Simulation summary

LuVO3 perovskite by r²SCAN+U => μ0M 0.43 T
MnV2Se2S2 (space group C2/m) by DFT (r2SCAN) => μ0M 0.090 T
Y-Pt compound Y7Pt3 (space group P6_3mc) by DFT (r2SCAN) => μ0M 0.11 T, spin polarization at the Fermi level 24 %
BaAgF6 (space group R-3m) by DFT (r2SCAN) => μ0M 0.099 T, spin polarization at the Fermi level 100 %